Simulation summary

## La2Cu2O5 (space group Pbam), Nb substitutional on La, 1/8 substitution
r²SCAN results
remark: doubtful: a label or description may not fit the structure that was computed
mean distance from the doped site to its 10 nearest neighbours: 2.474 Å

## AgCuAu2Sn2 (space group Immm), (100) surface, 6.0 Å film
GGA-PBEsol results
surface energy: 0.86 J/m²

## ZrSn2SSe5 (space group Cm), 2D sheet, 2-layer
HSE06+D3 results
mean distance to the nearest neighbour: 2.630 Å
height between the outermost atoms: 9.731 Å
mean spacing of the layers: 6.386 Å

## ScGaIn6Al2N10 (space group C2)
r2SCAN+D3(BJ)+SOC results
volume: 13.7 Å³ per atom

## scheelite-type ZrGeO4
DSH results
calculated widest gap near the Fermi level: 6.998 eV
calculated gap between filled and empty levels: 6.998 eV

## InGa3P3As (space group R3m), neutral As on the In site, 32-atom host supercell
DD-RSH-CAM results
calculated widest gap near the Fermi level: 0.755 eV
calculated gap between filled and empty levels: 0.755 eV

## CaLaAl2Si2 (space group P-3m1)
r²SCAN results
density of states within about 0.4 eV of the Fermi level: 0.401 states/eV per atom

## Ga4BAs5 (space group R3m), neutral missing Ga atom (site 1 of 4), 40-atom host supercell, chemical potentials taken from the elemental phases
SG4 results
remark: doubtful: it includes the strain energy of another functional's geometry
formation energy: 2.49 eV

## SrTiN2 (100) (space group P4/nmm), t_film = 5.8 Å
vdW-DF3-opt2 results
ionization energy: 3.57 eV

## Ba6Mg2In (space group Fmmm), neutral missing Ba atom (next to 9 Ba, 2 In and 2 Mg), 27-atom host supercell, chemical potentials taken from the elemental phases
BEEF-vdW results
remark: doubtful: it includes the strain energy of another functional's geometry
formation energy: 1.52 eV

## La3ZnAl3Si2 (10-10) (space group P-62m), t_film = 18.7 Å
r2SCAN+SOC results
work function: 2.39 eV

## epsilon1-Cu3Ge (100) (space group Pmmn), t_film = 10.4 Å
GGA-PBEsol results
surface energy: 1.16 J/m²

## AgAlS2O8 (space group C2/m)
CAM-B3LYP results
calculated band gap: 8.75 eV

## Pd5Ag4 (space group I4/mmm), (100) surface, 16.8 Å film
LDA results
density of states within about 0.2 eV of the Fermi level: 0.691 states/eV per atom

## RhNbO4 (001) (space group P2/c), t_film = 12.8 Å
HISS results
calculated smallest direct gap: 3.113 eV

## Mg9GaSn2 (space group P4/mmm), Al substituting for Sn, 1 in 8
HSE results
density of states within about 0.4 eV of the Fermi level: 0.333 states/eV per atom

## GeP, Se substitutional on P in a sheet, 1/24 substitution
r2SCAN+SOC results
remark: doubtful: it includes the strain energy of another functional's geometry
substitution energy: 0.68 eV

## IrCoCuAl (space group F-43m), (110) surface, 6.2 Å film
optPBE-vdW results
work function: 5.05 eV

## CuGa2AsTe2, (100) thin film, around 10 Å in thickness, indices relative to the ordered structure's axes, outermost As exchanged for Sb
GGA-PBEsol results
work function: 4.08 eV

## Ta2Ru3Rh3 (space group Pm)
HSE results
density of states within about 0.4 eV of the Fermi level: 0.590 states/eV per atom
energy of mixing from TaRh3 and TaRu3 in the P63/mmc structure: -30.71 meV/atom

## Ca2Pd5PtAl4 (space group Cmmm)
r²SCAN results
mean distance from Pd to its 8 nearest neighbours: 2.669 Å

## K2PbSeTe (010) (space group P21/m), t_film = 6.8 Å
r²SCAN results
surface energy: 0.25 J/m²

## scheelite-type LiBiF4 (001), t_film = 8.4 Å
LDA results
ionization energy: 7.73 eV

## Lu3Sb3TeO12 (space group P1)
HSE06+D3 results
mean distance from Lu to its 3 nearest neighbours: 2.228 Å

## TaNbC (space group P3m1)
r²SCAN results
density of states within about 0.4 eV of the Fermi level: 0.305 states/eV per atom

## ordered MoS1.5Te0.5 (space group Pmc21), 2D sheet, 2-layer
r2SCAN+rVV10 results
remark: doubtful
ionization energy: 6.14 eV

## ordered ScTe0.5Se0.5 (space group R3m)
PET-OMAD-S (machine-learned potential) results
shear modulus (Hill average): 47.24 GPa
Young's modulus (Hill average): 117.7 GPa
elastic constant C11: 128.5 GPa
elastic constant C12: 33.94 GPa
elastic constant C13: 59.82 GPa
elastic constant C33: 137.4 GPa

## MgPbSSe (space group P2/m), Te substitutional on Se, 1/8 substitution
LDA results
calculated widest gap near the Fermi level: 0.654 eV
calculated gap between filled and empty levels: 0.654 eV

## D019 TiAl3, neutral Ti on the Al site, 48-atom host supercell
optB88-vdW results
density of states within about 0.4 eV of the Fermi level: 0.585 states/eV per atom

## AgCu2PS4 (space group Pmn21), I substitutional on S (site 2 of 3), 1/16 substitution
HSE results
lattice constant a: 7.740 Å
lattice constant b: 6.324 Å
lattice constant c: 6.396 Å
mean distance from the doped site to its 4 nearest neighbours: 2.714 Å
change in volume per atom: 3.527 %

## Hf2ZrNb2S10 (space group P3m1), vanadium substitutional on Nb (site 1 of 2), 1/6 substitution
r²SCAN results
density of states within about 0.4 eV of the Fermi level: 0.226 states/eV per atom
spin polarisation near the Fermi level: 8.34 %
net spin moment of the cell: 1.12 μB
largest spin moment on one atom: 2.026 μB

## Nb3ReSe8, neutral missing Se atom (site 3 of 4) in a sheet, 36-atom host supercell, chemical potentials taken from the elemental phases
HSE results
remark: doubtful: it includes the strain energy of another functional's geometry
formation energy: 2.74 eV